[r2SCAN on HSE06 geometries] zinc-blende GaP in F-43m, Ti on Ga's site, charge -1, spin 1, about Td symmetry, nucleus: Ti with 4 P at 2.45 Å, part of the defect and with the most spin (remark: transition-metal guests' couplings missed their lab check; much of the isotropic part may be the PAW potential's error; the orbital term is left out, and may be large; in a test radical the isotropic part was over 25% off the all-electron value): isotropic ⁴⁷Ti hyperfine coupling a = -1.14 MHz
[PBEsol on HSE06 geometries] beta-Ga2O3 in C2/m, Ti on Ga's site next to Zn on Ga's site, charge +1, spin 1/2, on the Ga site with 4 O at a mean 1.84 Å and the Ga site with 6 O at a mean 2.00 Å, about C1 symmetry, nucleus: Ti with 6 O at 1.81 to 2.14 Å, part of the defect, 4.65 Å from the atom with the most spin (remark: transition-metal guests' couplings missed their lab check): isotropic ⁴⁷Ti hyperfine coupling a = 0.03 MHz, axial ⁴⁷Ti hyperfine coupling b (A∥ = a + 2b) = -0.05 MHz
[DD-PBE0 on HSE06 geometries] anatase TiO2, Ni(Ti), charge +1, spin 1/2, about Cs symmetry, nucleus: Ti with 6 O at 1.87 to 2.39 Å, 2.39 Å from the atom with the most spin (remark: hardly checked against measurements for such a metal; a lower, rearranged state exists): isotropic ⁴⁷Ti hyperfine coupling a = 1.27 MHz, axial ⁴⁷Ti hyperfine coupling b (A∥ = a + 2b) = 0.02 MHz
[HSE06 hybrid DFT] 4H-SiC in P6_3mc, N(i)-Ti(Si), 4H polytype, charge 0, spin 1/2, on the quasi-cubic site of Si, about Cs symmetry, nucleus: Ti with 1 N at 1.92 Å and 4 C at 2.01 to 2.06 Å, part of the defect, 1.92 Å from the atom with the most spin (remark: transition-metal guests' couplings missed their lab check): isotropic ⁴⁷Ti hyperfine coupling a = 3.01 MHz, axial ⁴⁷Ti hyperfine coupling b (A∥ = a + 2b) = 0.56 MHz
[r2SCAN on HSE06 geometries] monoclinic ZrO2 in P21/c, F on O's site next to Ti on Zr's site, charge -1, spin 1, on the O site with 3 Zr at a mean 2.09 Å, about C1 symmetry, nucleus: Ti with 6 O at 2.14 to 2.29 Å and 1 F at 2.20 Å, part of the defect and with the most spin (remark: transition-metal guests' couplings missed their lab check; much of the isotropic part may be the PAW potential's error; the orbital term is left out, and may be large; in a test radical the isotropic part was over 25% off the all-electron value): isotropic ⁴⁷Ti hyperfine coupling a = 19.5 MHz
[HSE06 hybrid DFT] wurtzite AlN, Zn(Al)-Ti(Al), charge -1, spin 1/2, about Cs symmetry, nucleus: Ti with 4 N at 1.90 to 2.10 Å, part of the defect and with the most spin (remark: transition-metal guests' couplings missed their lab check; much of the isotropic part may be the PAW potential's error; the orbital term is left out, and may be large): isotropic ⁴⁷Ti hyperfine coupling a = 39.4 MHz
[DD-PBE0 on HSE06 geometries] HfZrO4 in Pc, Ti(Hf)-Al(Zr), polar orthorhombic phase, Hf and Zr in alternate (001) planes, charge -2, spin 1/2, about C1 symmetry, nucleus: Ti with 6 O at 2.02 to 2.20 Å, part of the defect and with the most spin (remark: transition-metal guests' couplings missed their lab check; much of the isotropic part may be the PAW potential's error; the orbital term is left out, and may be large): isotropic ⁴⁷Ti hyperfine coupling a = 41.2 MHz
[r2SCAN on HSE06 geometries] monoclinic HfO2, Ti(Hf)-Ba(Hf), charge -3, spin 1/2, about C1 symmetry, nucleus: Ti with 6 O at 1.83 to 2.24 Å, part of the defect and with the most spin (remark: transition-metal guests' couplings missed their lab check; much of the isotropic part may be the PAW potential's error; the orbital term is left out, and may be large; in a test radical the isotropic part was over 25% off the all-electron value): isotropic ⁴⁷Ti hyperfine coupling a = 32.4 MHz